| formula | space group | case | method | remark | formation energy [eV] |
|---|---|---|---|---|---|
| Li₄Mg₂SiSn | #35 | neutral Si monovacancy, pure-element reservoirs, 32-atom supercell | PBE+D3(BJ) | doubtful: it includes the strain energy of another functional's geometry | 1.8 |
| K₂TaNbO₆ (potassium tantalum niobium oxide) | #123 | neutral O monovacancy (next to 2 Nb), pure-element reservoirs, 30-atom supercell | MACE-MPA-0+D3(BJ) (machine-learned potential) | - | 4.9 |
| Ti3AlC | Pm-3m | neutral C vacancy, 40-atom cell, from the pure elements | DFT-LDA | doubtful: it includes the strain energy of another functional's geometry | 2.7 |
| TaNbVN₃ (tantalum niobium vanadium nitride) | #38 | neutral vanadium-on-Ta antisite, pure-element reservoirs, 30-atom supercell | PET-OMat-S (machine-learned potential) | - | 0.1 |
| K4ZnPAs | R3m | neutral Zn vacancy, 28-atom cell, from the pure elements | SevenNet-l3i5 (machine-learned potential) | - | 1.2 |
| TaRuN (tantalum ruthenium nitride) | #129 | neutral Ta monovacancy, pure-element reservoirs, 24-atom supercell | LAK | doubtful: it includes the strain energy of another functional's geometry | 0.9 |
| PbSnO3 | R3c | neutral Pb-on-Sn antisite, 30-atom cell, from the pure elements | MACE-MPA-0 (machine-learned potential) | - | 2.5 |
| NaBiS2 | R-3m | neutral S interstitial, 28-atom cell, from the pure elements | DFT-LDA | doubtful: it includes the strain energy of another functional's geometry | 1.0 |
| SnSi₃Ge₄ | #115 | neutral Si self-interstitial, pure-element reservoirs, 32-atom supercell | PET-OMat-S (machine-learned potential) | - | 3.0 |
| TaNbCN | #6 | neutral Ta monovacancy (site 1 of 3), pure-element reservoirs, 24-atom supercell | PET-OMat-S (machine-learned potential) | - | 2.6 |
| SrGe2 | P-3m1 | neutral Ge vacancy, 27-atom cell, Ge-rich | PET-OMAD-S (machine-learned potential) | - | 1.0 |
| LaIrSi₃ (lanthanum iridium silicide) | #107 | neutral Ir monovacancy, pure-element reservoirs, 45-atom supercell | optB86b-vdW | doubtful: it includes the strain energy of another functional's geometry | 3.7 |